Computed values

Formula, System, Theory, Remark, Conversion reaction energy [eV]
bare amorphous HfO2 surface, "reaction Hf* + SiCl4(g) → [1 Si in Hf's place]* + HfCl4(g) at a top Hf atom (originally bonded to 5 O), in-plane supercell area: 1.19 nm2", HSE06-D3(BJ)//r²SCAN+rVV10, not checked against measurements; one patch of a glass that a learned potential made, -0.20
bare rutile SnO2(110), "reaction Sn* + 2 BCl3(g) → [2 B in Sn's place, with 2 Cl adsorbed]* + SnCl4(g) at a top Sn atom (originally bonded to 5 O), 1.29 nm² cell", ωB97M-V//r²SCAN+rVV10, not checked against measurements; sensitive to the slab's thickness, -4.40